Compound & Symmetry & Method & Result \\
\hline
vanadium technetium silicide (V$_{2}$TcSi) & P4$_{2}$/mmc & DFT-r2SCAN & energy of formation -0.60 eV per atom \\
Tl2Al4Te9 & P-1 & DFT-HSE06 & theoretical band gap 1.57 eV \\